First-principles data

* monoclinic ZrO2, C–Nb defect pair (C_O–Nb_Zr), charge 0, spin 1/2, on the O site with 4 Zr at a mean 2.21 Å, about C1 symmetry, nucleus: Nb with 6 O at 1.94 to 2.33 Å and 1 C at 2.01 Å, part of the defect, 2.01 Å from the atom with the most spin: DFT-HSE06 (remark: not checked against measurements; this charge is never the stable one) quadrupole coupling eQVzz/h of ⁹³Nb 95.3 MHz, field-gradient asymmetry η 0.81
* monoclinic HfO2, In–Nb defect pair (In_Hf–Nb_Hf), charge +1, spin 1/2, about C1 symmetry, nucleus: Nb with 7 O at 1.88 to 2.26 Å, part of the defect, 3.75 Å from the atom with the most spin: DD-PBE0 on HSE06 geometries (remark: not checked against measurements) quadrupole coupling eQVzz/h of ⁹³Nb -53.6 MHz